{"formula": "zero-bias junction of w-Ga0.67Sc0.33N(0001) with N-terminated HfN(111) on both sides", "case": "8-cation-layer film, minority cations ordered in zigzag chains, NaCl-type HfN electrodes strained to the film's lattice, monodomain, sharp interfaces", "xc": "r2SCAN+rVV10", "remark": "not checked against measurements", "average out-of-plane polar cation–anion displacement in the bulk [Å]": 0.58}
{"formula": "FE Hf0.5Zr0.5O2(001) (Pca2_1) between (001)-oriented nickel plates with no voltage across them", "case": "idealized single-domain stack with sharp interfaces, ordered alloy film of 6 cation planes, its in-plane lattice imposed on cubic close-packed Ni, polarization taken as the change from cubic fluorite", "xc": "r2SCAN+rVV10", "remark": "not checked against measurements", "average out-of-plane polar cation–anion displacement in the bulk [Å]": 0.29}
{"formula": "zero-bias junction of w-Zn0.67Mg0.33O(0001) with N-terminated VN(111) on both sides", "case": "8-cation-layer film, minority cations ordered in zigzag chains, NaCl-type VN electrodes strained to the film's lattice, monodomain, sharp interfaces", "xc": "r2SCAN+rVV10", "remark": "not checked against measurements", "average out-of-plane polar cation–anion displacement in the bulk [Å]": 0.61}
{"formula": "ferroelectric t-PbZr0.5Ti0.5O3(001) (P4mm) between (001)-oriented palladium plates with no voltage across them", "case": "16 cation planes thick, ending in (Zr,Ti)O2 below and PbO above, ordered alloy, fcc Pd strained to fit the film, single domain, polarized away from the top interface", "xc": "r2SCAN+rVV10", "remark": "not checked against measurements", "average out-of-plane polar cation–anion displacement in the bulk [Å]": 0.42}